Computed values

AlB2-type tantalum diboride, ε_biax = +3% in the (10-10) plane by DFT-r2SCAN -> calculated energy band gap 0.00 eV [observed: unstrained TaB2 (P6/mmm): band gap = 0 eV (metallic, no gap)]
barium vanadium lead oxide BaV2PbO6 in P4/mmm by SevenNet-l3i5 (machine-learned potential) (remark: without LO-TO splitting) -> top zone-centre optical mode 447 cm^-1